Computed values

compound, space group, system, method, remark, highest Γ-point phonon frequency [cm-1]
Ti2AgPdGa2, P-6m2, P = 12 GPa, HSE06 hybrid DFT, without LO-TO splitting, 309
Cu2TiP2, P-3m1, -, WC, without LO-TO splitting, 352
Sc2Ag4Cu2B, I4/mmm, -, DFT (PBEsol), without LO-TO splitting, 525
Fe2CoGe, P4/mmm, -, PET-OMat-S (machine-learned potential), without LO-TO splitting, 277
Sn3SeS5, P3m1, "biaxial ε∥ = +1.5%, (0001) plane", HSE06+D3(BJ), without LO-TO splitting, 360
Hf2GeS4Se2, Cm, uniaxial [010] strain of -1%, r²SCAN+D3(BJ), without LO-TO splitting, 362
Hf3In3Al2, P-62m, -, SevenNet-l3i5 (machine-learned potential), doubtful: it relaxed to a cell whose proportions differ from the given one's by over 8%; without LO-TO splitting, 265
ZrHfZn, I4mm, -, PET-MAD-S 1.6 (machine-learned potential), without LO-TO splitting, 182